Simulation summary

Within r²SCAN, rhombohedral ULu$_6$O$_{12}$ is found to have an average Bader charge of Lu of 2.21 e, an average Bader charge of U of 2.98 e and an average Bader charge of O of -1.35 e.
Within r2SCAN+U, TiMnSr$_4$O$_8$ (space group Cmmm) is found to have an average Bader charge of Sr of 1.59 e, an average Bader charge of Mn of 2.00 e, an average Bader charge of Ti of 2.34 e and an average Bader charge of O of -1.34 e.